Computed values

| formula | system | functional | remark | ⁶⁷Zn quadrupole coupling C_Q (eQV_zz/h) [MHz] |
|---|---|---|---|---|
| InGaZnO4 (amorphous, low density, 5.24 g/cm³) | Zn atom (bonded to 5 O; 3.76 Å from the defect) at an O vacancy holding one H (charge -1; as H on metal; the missing O was bonded to 1 In, 2 Ga and 1 Zn; nearest metals Zn at 1.6 Å, In at 2.0 Å, Ga at 2.3 Å, In at 3.2 Å and Ga at 3.4 Å) | HSE06 on r2SCAN geometries | such values missed their lab check; a learned potential made the glass; it may ionize in a larger cell; metals trap two of the electrons, and in HSE06 such forms are almost never as stable as charge +1 | -25.0 |